Computed values

Cl-modified Si(100) (10.2 Cl nm⁻² added to the bare p(2×2) buckled-dimer reconstruction), one impact of a neutral 15 eV Ar atom, normal-incidence trajectory, lateral offset 1.55 Å from Cl (0.7 Å below top) and 1.81 Å from Cl (1.9 Å below top), T = 0 K; r2SCAN molecular dynamics (remark: the total energy wasn't well conserved; one trajectory, not a mean); highest single-atom silicon recoil energy in the target: 0.88 eV; highest single-atom chlorine recoil energy in the target: 3.47 eV